{"formula": "MgPd₅Ga", "sg": "P4/mmm", "case": "v_{Pd}× center (11-fold site), vs. pure elements, 28 atoms/cell", "xc": "DFT (LDA)", "remark": "doubtful: it includes the strain energy of another functional's geometry", "formation energy [eV]": 1.4}
{"formula": "Ba₃Mg₄Zn₄", "sg": "I4̄2m", "case": "Sr_{Ba} center, 1/9 substitution", "xc": "r2SCAN+SOC", "density of electronic states g(E) within roughly 0.4 eV on either side of the Fermi level [states/eV per atom]": 0.763}
{"formula": "ScRuIn", "sg": "P6̄2m", "xc": "hybrid DFT (HSE06)", "remark": "doubtful: it includes the strain energy of another functional's geometry", "heat of formation [eV atom⁻¹]": -0.4}
{"formula": "TiTa₂B₄", "sg": "Immm", "case": "W_{Ta} center, 1/10 substitution", "xc": "AM05", "remark": "doubtful: it includes the strain energy of another functional's geometry", "substitution energy [eV]": 0.8}
{"formula": "Zr₅Te₄", "sg": "I4/m", "case": "Re_{Zr} center (12-fold site), 1/15 substitution", "xc": "DFT (r2SCAN)", "cell length a [Å]": 10.80, "unit cell dimension c [Å]": 3.864, "⟨dNN⟩ (dopant site, 12-fold coordination) [Å]": 3.067, "ΔV_atom/V_atom [%]": -1.497}
{"formula": "K₂MgSnTe₄", "sg": "I4̄2m", "case": "v_{Mg}× center, 32-atom supercell", "xc": "DFT (LDA)", "remark": "doubtful", "total spin moment per cell [Bohr magnetons]": 0.000}
{"formula": "Cu3TaS3Te", "sg": "R3m", "case": "neutral S vacancy, 32-atom cell, from the pure elements", "xc": "DFT (r2SCAN)", "formation energy [eV]": 4.3}
{"formula": "NiHfP₂", "sg": "P4/nmm", "case": "Au_{Ni} center, 1/8 substitution", "xc": "hybrid DFT (HSE06)", "substitution energy [eV]": 2.5}